* SiOCH, modeled as methylated amorphous SiO₂ with 2.8 Si-CH₃ and 1.4 OH per nm², reaction [C2H3O2]* + Ru(acac)2(CO)2 → [C2H3O2]Ru(acac)2(CO)* + CO (Ru(acac)2(CO)2 = bis(acetylacetonato)dicarbonylruthenium) at a full inhibitor layer of acetic acid (bound by AcOH + OH* → C2H3O2* + H2O; 0.7 per nm²), 1.45 nm² cell, gas at 10 Pa: transition-state theory on optB88-vdW//r2SCAN+rVV10 (remark: not checked against measurements; crowded by its periodic images; one patch of a glass that a learned potential made; the slab may have a lower form; with estimated vibrations) log10 of the rate constant of the reaction from the adsorbed state in s⁻¹ (250 °C) -15.5
* bare W(110) surface, reaction Hf(NMe2)4 → C8H23HfN4* + H* (by C-H scission; Hf(NMe2)4 = tetrakis(dimethylamido)hafnium) at a full inhibitor layer of (3-aminopropyl)triethoxysilane (bound by APTES → SiC7H18NO2* + C2H5O*; 1.3 per nm²), less one molecule per cell,, 1.48 nm² cell: rev-vdW-DF2//r2SCAN+rVV10 (remark: not checked against measurements; an unconfirmed saddle) transition-state energy (relative to the separated reactants) -1.44 eV, activation barrier (from the adsorbed state) 0.58 eV, shift of the transition-state energy by the inhibitor (inhibited less uninhibited surface, each at its best site) 1.59 eV
* clean (100) surface of TiN, RuO4 adsorbed on a full inhibitor layer of acetic acid (bound by AcOH → C2H3O2* + ½ H2; 5.6 per nm²), less one molecule per cell,, 1.78 nm² cell, gas at 10 Pa: transition-state theory on r2SCAN+rVV10 (remark: not checked against measurements; its electronic state is in doubt; with estimated vibrations) log10 of the equilibrium fractional coverage by the intact molecule, ignoring reactions (250 °C) 0.0
* amorphous HfO2 with 6.7 OH per nm², reaction O-H* + HfCp(OMe)3 → O-Hf(OMe)3* + CpH (HfCp(OMe)3 = (cyclopentadienyl)trimethoxohafnium) at a full inhibitor layer of (dimethylamino)trimethylsilane (bound by SiMe3(NMe2) + H* → SiC3H9* + C2H7N; 2.5 per nm²), 1.19 nm² cell, gas at 10 Pa: transition-state theory on optB88-vdW//r2SCAN+rVV10 (remark: not checked against measurements; one patch of a glass that a learned potential made; with estimated vibrations) log10 of the net rate per site in s⁻¹, ignoring competing reactions (150 °C) -19.6, log10 of the net rate per site in s⁻¹, ignoring competing reactions (250 °C) -17.3, log10 of the net rate per site in s⁻¹, ignoring competing reactions (350 °C) -15.6
* bare Cu(111), reaction [C2H3O2]* + HfCp(OMe)3 → OMe* + [C2H3O2]Hf(C5H5)(OMe)2* (HfCp(OMe)3 = (cyclopentadienyl)trimethoxohafnium) at a full inhibitor layer of acetic acid (bound by AcOH → C2H3O2* + ½ H2; 6.7 per nm²), 1.48 nm² cell, gas at 10 Pa: transition-state theory on optB88-vdW//r2SCAN+rVV10 (remark: not checked against measurements; a higher saddle may lie on the way; a product has no bond to the surface, and might desorb; a surface atom is drawn up, over an unknown barrier; from a constrained structure, not a true saddle; the product can fall back, so it assumes a further step that takes 1 s; with estimated vibrations) log10 of the net rate per site in s⁻¹, ignoring competing reactions (150 °C) -28.4, log10 of the net rate per site in s⁻¹, ignoring competing reactions (250 °C) -26.1, log10 of the net rate per site in s⁻¹, ignoring competing reactions (350 °C) -24.6